First-principles data

Task: estimate the r2SCANh result for SiBi4Te7 in P-3m1 (at 4 GPa) (remark: doubtful).
Answer: calculated minimum direct band gap 0.650 eV

Task: estimate the PBEsol+DMFT result for V6NiP in P-3.
Answer: largest local d moment surviving at long times in the paramagnet 0.247 Bohr magnetons, maximum equal-time d-shell moment 1.884 Bohr magnetons and mass enhancement m*/m 1.293

Q: What does HSE12s give for hexagonal Mn3As in P6322, no. 182 (remark: not the ground state)?
A: The magnetic moment is 3.1 μ_B/atom.

Task: estimate the BEEF-vdW result for cubic IrMn2 in Fd-3m, no. 227.
Answer: magnetic moment 0.7 μ_B/atom